Calculated properties

At the HSE06 hybrid DFT level, BeHg<sub>4</sub>Te<sub>5</sub> (space group I-4) shows a calculated lowest direct band-gap energy E<sub>dir</sub> of 0.648 eV.

At the PBEsol+DMFT level, VPt (space group Pm-3m) shows a largest paramagnetic-state d-shell local moment at long times of 1.668 μB, a largest instantaneous d-shell magnetic moment of 2.420 μB and a quasiparticle mass renormalisation of 2.550.

At the RPA@r²SCAN level, InSc (space group P4/mmm) shows a formation energy of -0.5 eV per atom.

According to r²SCAN+SOC, CaLaRu<sub>2</sub>Sn<sub>2</sub> (space group P4mm) ((001)-plane biaxial strain: +3%) has a density of states N(E) averaged over approximately E<sub>F</sub> ± 0.2 eV of 0.554 states/eV per atom, a strain energy of 24.07 meV/atom and a ⟨σ<sub>∥</sub>⟩ (tension positive) of 5.078 GPa.

At the HSE06 hybrid DFT level, W<sub>2</sub>B (space group I4/mcm) shows a formation energy of -0.3 eV per atom. In the lab, it shows a formation enthalpy of -66.9 kJ/mol (tetragonal, 298 K).

At the DFT-LDA level, ZrTe (space group P-6m2) shows a density of states N(E) averaged over approximately E<sub>F</sub> ± 0.2 eV of 0.143 states/eV per atom.

At the MACE-MPA-0 (machine-learned potential) level, Ag<sub>4</sub>Zn<sub>2</sub>Al (space group I4/mmm) (remark: doubtful: it relaxed to a cell whose proportions differ from the given one's by over 8%) shows a formation energy of 0.0 eV per atom.

At the r2SCAN meta-GGA level, Rb2K3AgO2Te (space group Pmm2) (+1% biaxial strain in the (100) plane) shows a volume per atom of 32 Å³ per atom.

According to WC, Ru<sub>2</sub>AgCu<sub>3</sub> (space group Amm2) (pressurized to 6 GPa) has a density of states N(E) averaged over approximately E<sub>F</sub> ± 0.2 eV of 1.182 states/eV per atom.

According to DFT (PBEsol), La<sub>2</sub>SSeH<sub>2</sub> (space group P-3m1) has an ε<sub>s</sub> of 15.

According to HSE06 hybrid DFT, Sr4AsP11 (space group P1) has a formation energy of -0.7 eV per atom.

At the DFT (PBEsol) level, SrMg2P2O8 (space group P-3) shows an ε<sub>s</sub> of 8.